C16H13NO2S (Cc)
functional: r2SCAN+rVV10
E<sub>hull</sub>: 233 meV atom⁻¹
cohesive energy of the solid: 5.14 eV per atom
volumetric mass density: 1.49 g/cc

Na2HfGeTe4 (P2/m)
functional: r2SCAN+rVV10 shifted to the HSE06 gap
calculated absorption threshold measured from the band-gap energy: 0.63 eV
E<sub>onset</sub> (direct absorption, α = 10/μm): 1.80 eV
ideal solar conversion efficiency of a 0.5 micron thick PV cell without phonon-assisted absorption: 14.4 %

Ra<sub>2</sub>YMoO<sub>6</sub> (Immm)
functional: r2SCAN+U
separation of the two highest valence bands in the VBM spin channel: 1.82 eV

C<sub>6</sub>H<sub>18</sub>Cl<sub>2</sub>O<sub>6</sub>P<sub>2</sub>Pd (Cc)
functional: r2SCAN with spin–orbit coupling
valence-band spin splitting: 3 meV
conduction band spin-splitting energy: 1 meV

LaRhAs (P6<sub>3</sub>/mmc)
functional: DFT (r2SCAN)
shortest Rh–As bond length: 2.46 Å
shortest La–Rh bond length: 3.23 Å

Zr<sub>2</sub>TiN<sub>3</sub> (I4/mmm)
functional: DFT (r2SCAN)
remark: metallic, and in good metals electrons carry most of the heat
bulk/shear modulus ratio: 1.62
longitudinal sound velocity: 8.47 km s⁻¹
transverse sound velocity: 4.92 km s⁻¹
Debye sound velocity v<sub>D</sub>: 5.46 km s⁻¹
Debye characteristic temperature: 724 K
minimum lattice thermal conductivity: 2.0 W/mK

La<sub>3</sub>PdC (C2/m)
functional: DFT (r2SCAN)
C<sub>abs</sub>/V of a small sphere in water (400–700 nm): 18 μm²/μm³
C<sub>abs</sub>/V of a small sphere in water (700–1350 nm): 6.3 μm²/μm³

TiVMo<sub>2</sub>O<sub>6</sub> (R3)
functional: r2SCAN+U
atomic volume: 11.3 Å^3/atom

Ni<sub>2</sub>RhCu<sub>5</sub> (Pbam)
functional: DFT (r2SCAN)
interband imaginary permittivity ε″ at 3 eV: 12
interband imaginary permittivity ε″ at 5 eV: 4.8

BaIn<sub>2</sub>As<sub>2</sub>O<sub>7</sub> (R32)
functional: DFT (r2SCAN)
modulus of the indium nuclear quadrupole coupling e²Qq/h: 170 MHz
In NQR frequency ν<sub>NQR</sub> (highest line): 28.4 MHz
electric field gradient (EFG) V<sub>zz</sub> at arsenic nuclei: -24.5 ×10²¹ V/m²
quadrupole asymmetry parameter for arsenic: 0.00
modulus of the arsenic nuclear quadrupole coupling e²Qq/h: 184 MHz
As NQR frequency ν<sub>NQR</sub> (highest line): 92.0 MHz

Mg5Au2 (C2/c)
functional: DFT (r2SCAN)
interband imaginary permittivity ε″ at 0.5 eV: 132
interband imaginary permittivity ε″ at 0.75 eV: 92
interband imaginary permittivity ε″ at 1 eV: 64
interband imaginary permittivity ε″ at 1.25 eV: 43
interband imaginary permittivity ε″ at 1.5 eV: 30
interband imaginary permittivity ε″ at 2 eV: 14

La2MgPd3Zn4 (P-4m2)
functional: DFT (r2SCAN)
modulus of rigidity: 23.6 GPa
Young's modulus of elasticity: 64.8 GPa
Poisson's coefficient ν: 0.37
volumetric mass density: 7.37 g/cc
bulk modulus: 83.3 GPa
universal anisotropy index A^U: 0.43

Ni<sub>7</sub>Ga (Fm-3m)
functional: DFT (r2SCAN)
mean Bader basin volume V<sub>Bader</sub> of Ni: 10.8 Å^3
mean Bader basin volume V<sub>Bader</sub> of Ga: 10.7 Å^3

Y<sub>6</sub>NiGe<sub>2</sub> (P-62m)
functional: DFT (r2SCAN)
net magnetization: 0.31 μB per atom

Ca<sub>4</sub>Pd<sub>3</sub>Zn (I4/mcm)
functional: DFT (r2SCAN)
interband imaginary permittivity ε″ at 0.5 eV: 82
interband imaginary permittivity ε″ at 0.75 eV: 58
interband imaginary permittivity ε″ at 1 eV: 36
interband imaginary permittivity ε″ at 1.25 eV: 24
interband imaginary permittivity ε″ at 1.5 eV: 20
interband imaginary permittivity ε″ at 2 eV: 10

SbCl2F5 (P-1)
functional: r2SCAN+rVV10
C11: 133 GPa
C12: 3.4 GPa
C13: 5.1 GPa
C22: 24.3 GPa
C23: 7.3 GPa
C33: 18.3 GPa

C14H17FO4 (P-1)
functional: r2SCAN+rVV10 shifted to the HSE06 gap
refractive index (589 nm, 31° from c): 1.56
refractive index at 589 nm in a direction 38° from the a axis: 1.74
refractive index n at 51° from [010] (λ = 589 nm): 1.79

GePH (Cmc21)
functional: r2SCAN with spin–orbit coupling
valence-band spin splitting: 26 meV
conduction band spin-splitting energy: 0.00 meV
CB spin-splitting coefficient α: 0.10 eV Å

CeNiRu2B2 (Cmmm)
functional: DFT (r2SCAN)
net magnetization: 0.07 μB per atom

C<sub>11</sub>H<sub>15</sub>ClN<sub>4</sub> (P2<sub>1</sub>)
functional: r2SCAN+rVV10
formation energy from the elements: -0.09 eV per atom

Y<sub>3</sub>RhIr<sub>2</sub>ZnIn<sub>2</sub> (Amm2)
functional: DFT (r2SCAN)
modulus of rigidity: 36.5 GPa
Young's modulus of elasticity: 98.9 GPa
Poisson's coefficient ν: 0.36
volumetric mass density: 9.49 g/cc
bulk modulus: 114 GPa
universal anisotropy index A^U: 0.47

Ca2Rh3Cu (R-3m)
functional: DFT (r2SCAN)
electric field gradient (EFG) V<sub>zz</sub> at calcium nuclei: -0.55 ×10²¹ V/m²
quadrupole asymmetry parameter for calcium: 0.00
modulus of the calcium nuclear quadrupole coupling e²Qq/h: 0.543 MHz
Ca NQR frequency ν<sub>NQR</sub> (highest line): 0.116 MHz
electric field gradient (EFG) V<sub>zz</sub> at rhodium nuclei: 4.53 ×10²¹ V/m²
quadrupole asymmetry parameter for rhodium: 0.67

Na6PtGe2 (R-3m)
functional: DFT (r2SCAN)
N_5d(E<sub>F</sub>) of Pt in states/(eV·Pt atom): 0.33
N_4s(E<sub>F</sub>) of Ge in states/(eV·Ge atom): 0.016
N_4p(E<sub>F</sub>) of Ge in states/(eV·Ge atom): 0.52

Cs2ZnP2Se6 (P-1)
functional: r2SCAN+rVV10
C44: 9.1 GPa
C55: 6.6 GPa
C66: 4.4 GPa
C14: 3.6 GPa
C15: 2.0 GPa
C16: 0.2 GPa